Computed values

formula; space group; case; functional; remark; result; experiment
TlTeSe2; P-1; (011) surface; r²SCAN+rVV10; -; surface energy σ 0.21 J/m2; -
ScInTe3; R3m; (10-17) surface; r²SCAN; -; surface energy σ 0.38 J/m2; -
Sr2GeO4; Pna2_1; -; HSE; without LO-TO splitting; maximum zone-center phonon frequency (no LO-TO splitting) 816 cm-1; -
Mg2HgF6; P-31m; -; an optimally tuned hybrid (PBE-based, with a spin-orbit correction); -; theoretical smallest vertical gap minus fundamental gap at the optimally tuned hybrid level 0.73 eV; -
Sr2Ti3O8; Cmm2; -; HSEsol; -; theoretical band-gap energy 3.13 eV; -
arsenopyrite-type RhSb2; -; -; optB86b-vdW; -; magnetic moment per atom 0.00 μB/atom; -
Mg3MoN4; Pmn2_1; -; Slack's formula on r²SCAN's elastic constants; -; lattice thermal conductivity estimated with the Slack equation at 300 K 6.4 W/(m K); -
Cu6Zn3Sn3Se4S8; Cm; -; r²SCAN; -; r2SCAN Boltzmann-transport lattice thermal conductivity κl along the best-conducting direction at 300 K 7.68 W/(m K); -
PbS; Pnma; -; r²SCAN+rVV10; -; "crystal density 7.58 g cm⁻³; decomposition energy ΔEd (compound minus competing phases) 14 meV per atom; cohesive energy of the solid 3.75 eV/atom"; "PbS (Fm-3m): cohesive energy 574.2 kJ/mol (standard enthalpy of atomisation at 298 K); PbS (galena, Fm-3m): density 7.6 g/cm³"
Zr3B4; Immm; -; r²SCAN; -; "crystal density 6.20 g cm⁻³; decomposition energy ΔEd (compound minus competing phases) 37 meV per atom; electronic density of states at the Fermi level N(EF) 0.41 per eV per atom"; -
ScAu3; Pmmn; -; r²SCAN; -; formation energy per atom -0.68 eV/atom; -
HgSH; P21/c; -; r²SCAN+rVV10; -; magnetic moment per atom 0.00 μB/atom; -